Simulation summary

Q: What does vdW-DF3-opt1 give for BaAg2Ga3 [P6/mmm] (remark: doubtful)?
A: The near-Fermi-level density of states (DOS, window half-width ≈ 0.2 eV) is 0.408 states/eV per atom.

Q: What does GGA-PBEsol give for GaAlN2 [I-42d]?
A: The wavenumber of the lowest-lying optical phonon at the Brillouin zone centre (negative if imaginary) is 212.6 1/cm, the κ_l,avg (300 K) is 91.58 W/(m K), the in-plane (⊥ c) lattice thermal conductivity at 300 K is 89.61 W/(m K), the c-axis lattice thermal conductivity at 300 K is 95.51 W/(m K) and the average lattice thermal conductivity of the isotopically pure crystal at 300 K is 96.15 W/(m K).

Task: estimate the GGA-PBEsol result for chromium dinitride (CrN2) [P63/mmc].
Answer: formation enthalpy -0.55 eV per atom

Q: What does SOGGA give for ordered Hg0.5Zn0.5S0.25Te0.75 [Pm]?
A: The computed energy band gap is 0.00 eV.

Task: estimate the r2SCAN+rVV10 result for SrN6 [Fddd].
Answer: cell volume per atom 14.6 Å3/atom

Q: What does r2SCAN meta-GGA give for Cs2SnBrCl3I2 [Fmm2] (+3% equibiaxial strain in (100))?
A: The distance from cesium to the furthest atom in its first coordination sphere is 4.154 Å and the ε_⊥ (normal to the (100) plane) is -4.029 %.

Task: estimate the vdW-DF-cx result for CaRuO4 [I41/a] (-0.5% equibiaxial strain in (001)).
Answer: total magnetic moment per atom 0.00 μB per atom

Task: estimate the r2SCAN meta-GGA result for MgZn2P2 [P-3m1] (remark: without LO-TO splitting).
Answer: top zone-centre optical mode 302 1/cm